DFT results

Compound	Space group	Theory	Remark	Elastic stiffness c44 [GPa]	Voigt-Reuss-Hill Poisson ratio ν_VRH	Longitudinal wave speed c_L in a polycrystal [km s⁻¹]	Isotropic aggregate V_S [km s⁻¹]	Θ_D (elastic) [K]
CdHgZn₂S₄	R3m	Stillinger-Weber (force field)	-	26.03	0.326	4.842	2.462	292.1
SrNiSO6	P312	MACE-MPA-0 (machine-learned potential)	-	29.27	0.301	6.255	3.336	483.8
Ti₄MoV₃C₄	R3m	PET-OMAD-S (machine-learned potential)	doubtful: the cell is unstable against strain in DFT	27.86	0.416	6.078	2.308	341.1
Hg₅S₃Te₂	I-4m2	DFT (PBEsol)	-	19.49	0.374	3.002	1.345	147.4
Sc₃Pd₂Cu	P4/mmm	PET-OMat-S (machine-learned potential)	-	43.77	0.351	4.762	2.282	292.0
AgHg₂InSe₄	I-42m	PET-MAD-S 1.6 (machine-learned potential)	-	15.44	0.396	3.011	1.251	137.4
InGa4P2Bi3	I-4m2	MACE-MPA-0 (machine-learned potential)	-	27.73	0.333	3.491	1.745	190.1
LaPd₄Al₃	R-3m	PET-OMat-S (machine-learned potential)	-	31.77	0.336	4.511	2.241	285.7